First-principles data

compound, case, functional, remark, E_vac − E_CBM(bulk) at the positive polar face [eV]
a free-standing (101) film of 8 cation layers cut from polar orthorhombic (Pca21) HfO2, "polar axis c, with 5 H2O taken up on each face per 36 Å² cell", r2SCAN+rVV10, not checked against measurements; some molecules are loosely bound and turn easily; sensitive to the arrangement of H; the k-mesh can miss a band edge, -0.42